According to DFT-HSE06, H_i in amorphous InGaZnO4 generated with a cooling rate of 3 K/ps (remark: a learned potential made the glass; not checked against measurements; only 11 of 32 sites gave a value; in r2SCAN it would probably ionise first at some sites; a larger cell would probably lower r2SCAN's barrier at most sites) has a standard deviation over sites of the lowest single-hop barrier (charge -1, from H on metal to a hydroxyl) of 0.47 eV.

According to transition-state theory on ωB97M-V//r2SCAN+rVV10, (diethylamino)trimethylsilane adsorbed on methylated amorphous SiO2 (a model of SiOCH), with 2.8 Si-CH3 and 1.4 OH per nm² (1.45 nm² cell) (remark: not checked against measurements; one patch of a glass that a learned potential made; the slab may have a lower form) has a Arrhenius activation energy of molecular desorption (250 °C) of 0.78 eV, a log10 of the rate constant of molecular desorption in s⁻¹ (150 °C) of 9.5, a log10 of the rate constant of molecular desorption in s⁻¹ (250 °C) of 11.3 and a log10 of the rate constant of molecular desorption in s⁻¹ (350 °C) of 12.5.

According to transition-state theory on r2SCAN+rVV10, the reaction Ru(dmbd)(CO)3 → C9H9O3Ru* + H* (by C-H scission; Ru(dmbd)(CO)3 = tricarbonyl(2,3-dimethylbutadiene)ruthenium) at a full inhibitor layer of butylphosphonic acid (bound by BuPO3H2 → PC4H10O3* + ½ H2; 5.7 per nm²) on bare (0001) face of ruthenium (at a gas pressure of 10 Pa, in a 1.57 nm² simulation cell) (remark: not checked against measurements; a structure isn't fully relaxed; a surface atom is drawn up, over an unknown barrier; from a constrained structure, not a true saddle; the reference layer relaxed to a lower form; with estimated vibrations) has a log10 of the prefactor of the reaction from the adsorbed state in s⁻¹ (250 °C) of 11.7 and a log10 of the rate constant of the reaction from the adsorbed state in s⁻¹ (250 °C) of -68.6.

At the r2SCAN+rVV10 level, CO-adsorbed hydroxylated m-HfO2 (001) surface, 7.6 bridging OH groups/nm² (molecularly adsorbed at 0.95 per nm²) shows a deformation energy of the surface of 0.15 eV, a deformation energy of the adsorbate of 0.00 eV, an interaction energy of the deformed adsorbate and surface of -0.61 eV, a nonlocal dispersion term of the adsorption energy of -0.16 eV, a zero-point energy change on adsorption of 0.06 eV and a highest harmonic wavenumber of the adsorbate of 2207 cm-1.